Simulation summary

Al2 Ca1 [Fd-3m, cubic], 0.2 atomic percent excess aluminum
functional: r2SCAN + transition-state theory with r2SCAN vibrations
remark: this method missed its lab check on diffusion in compounds; a lower path may exist
pre-exponential factor of the net-transport (non-tracer) diffusion coefficient of whole formula units: 2e-07 cm²/s